At the DFT (LDA) level, layered hexagonal (held flat) Al0.83Sc0.17N with O on 12.5% of the anion sites and compensating vacancies on 4.17% of the cation sites (stress-free, one quasi-random Al38Sc8N42O6 cell) (remark: not checked against measurements) shows a lattice parameter a of 3.345 angstrom and a cell parameter c of 4.148 angstrom. According to DFT (LDA), boron-doped wurtzite Al<sub>0.67</sub>Sc<sub>0.33</sub>N (8.33% of cation sites) ((0001) thin film under +2% biaxial strain, one quasirandom Al<sub>28</sub>Sc<sub>16</sub>B<sub>4</sub>N<sub>48</sub> supercell) (remark: not checked against measurements) has a lattice parameter a of 3.294 angstrom and a cell parameter c of 4.680 angstrom. At the DFT (LDA) level, polar orthorhombic (Pca21) HfO<sub>2</sub> with La on 6.25% of the cation sites and compensating vacancies on 1.56% of the O sites ((001) thin film under +1% biaxial strain, one quasirandom Hf<sub>30</sub>La<sub>2</sub>O<sub>63</sub> supercell) (remark: not checked against measurements) shows a lattice parameter a of 5.263 angstrom, a b lattice parameter of 5.053 angstrom and a cell parameter c of 5.009 angstrom. At the DFT-r2SCAN level, Mg/Zr co-doped rocksalt AlN with 25% Mg and 25% Zr on the cation sites (zero stress, one Al<sub>24</sub>Mg<sub>12</sub>Zr<sub>12</sub>N<sub>48</sub> special quasirandom structure (SQS)) (remark: not checked against measurements) shows a lattice parameter a of 4.299 angstrom. According to r2SCAN+rVV10, wurtzite GaN with Li on 4.17% of the cation sites and Nb on 4.17% of the cation sites (stress-free, one quasi-random Ga44Li2Nb2N48 cell) (remark: not checked against measurements) has a lattice parameter a of 3.193 angstrom and a cell parameter c of 5.178 angstrom. According to DFT-HSE06, polar orthorhombic Hf<sub>0.5</sub>Zr<sub>0.5</sub>O<sub>2</sub> (space group 29) with a cation-site Sn fraction of 18.8% (zero stress, one Hf<sub>13</sub>Zr<sub>13</sub>Sn<sub>6</sub>O<sub>64</sub> special quasirandom structure (SQS)) (remark: not checked against measurements) has a lattice parameter a of 5.346 angstrom, a b lattice parameter of 5.026 angstrom and a cell parameter c of 5.093 angstrom. At the DFT-r2SCAN level, a random wurtzite Al0.75Sc0.25N alloy shows a lattice parameter a of 3.224 angstrom, a lattice constant c of 5.005 Å, an average Al-N bond length, d<sub>avg</sub> of 1.907 angstrom and an average N-Sc bond length, d<sub>avg</sub> of 2.074 angstrom. According to DFT-PBEsol, cubic (B1) AlN with 4.17% cation-site Mg and 4.17% anion-site O substitution (zero stress, one Al<sub>46</sub>Mg<sub>2</sub>N<sub>46</sub>O<sub>2</sub> special quasirandom structure (SQS)) (remark: not checked against measurements) has a lattice parameter a of 4.055 angstrom. At the r2SCAN+rVV10 level, a (101) superlattice of rutile TiO2 and ZrO2 (1 and 1 cation planes in turn, stress-free, space group Pc, the ideal rutile cell's axes) (remark: not checked against measurements) shows a lattice parameter a of 4.702 angstrom, a b-axis lattice constant of 4.746 angstrom, a unit-cell edge length c of 3.117 angstrom, a V<sub>f</sub>.u. of 34.77 Å³ and a maximum absolute deviation of the lattice angles α, β, γ from 90° of 0.4 degrees. At the r2SCAN+rVV10 level, rocksalt MgO with 1 Mg replaced by Be in a supercell of 16 formula units ((001) thin film at a biaxial misfit strain of +1%, Cm symmetry, a ≤ b in pseudocubic notation) (remark: not checked against measurements) shows a lattice parameter a of 4.216 angstrom, a b-axis lattice constant of 4.216 angstrom, a unit-cell edge length c of 4.150 angstrom, a V<sub>f</sub>.u. of 18.44 Å³ and a maximum absolute deviation of the lattice angles α, β, γ from 90° of 0.2 degrees. At the DFT-HSE06 level, wurtzite AlN with Li on 8.33% of the cation sites and Hf on 16.7% of the cation sites (stress-free, one quasi-random Al36Hf8Li4N48 cell) (remark: not checked against measurements) shows a lattice parameter a of 3.212 angstrom and a cell parameter c of 4.987 angstrom. According to r2SCAN+rVV10, perovskite SrSnO3 ((001) film at +3% biaxial strain, space group Pnma, pseudocubic axes a ≤ b) (remark: not checked against measurements) has a lattice parameter a of 4.159 angstrom, a b-axis lattice constant of 4.159 angstrom, a unit-cell edge length c of 3.954 angstrom, a V<sub>f</sub>.u. of 68.38 Å³ and an average cation–anion–cation bond angle between linked octahedra of 158.1 degrees.